Formula  Functional  Volume added by the dopant [Å³]  Energy left once the dopant is taken out [eV]  Volume change left once the dopant is taken out, in size [Å³]
gallium impurity replacing silicon at film site 1, surrounded by 4 Si atoms, in sample 4 of an amorphous Ti0.33Si0.67 contact to silicon  DFT (r2SCAN)  3.60  0.0021  0.20
Sb for Si in plane 1 (site 1, with 3 Ti, 2 Ge and 1 Si as neighbours) at a contact of amorphous Ti0.62(Si,Ge)0.38 on Si0.5Ge0.5, sample 3  DFT (r2SCAN)  6.94  0.00040  0.069